formula & symmetry & method & remark & MoRh$_{2}$–WRh$_{2}$ mixing energy (Cmcm endmembers as reference) [meV/atom] \\
\hline
MoWRh4 & P-1 & BEEF-vdW & doubtful: it includes the strain energy of another functional's geometry & -0.179 \\